Al(111)/w-Al₀.₆₇Sc₀.₃₃N(0001)/Al(111) capacitor in short circuit, 8 cation planes thick, ordered alloy with zigzag chains of the rarer cation, fcc Al strained to fit the film, abrupt single-domain model, with 1/3 N removed and 1/3 O added for each outermost cation at its top interface, polarized toward the top interface | RPBE on r2SCAN+rVV10 geometries (remark: not checked against measurements; an electrode reconstructed; an electrode reconstructed in the reference capacitor; includes any change in the interface's reconstruction) | energy change from the stoichiometric interface (relative to N2 and O2 at 0 K, uncorrected): -2.47 eV per N replaced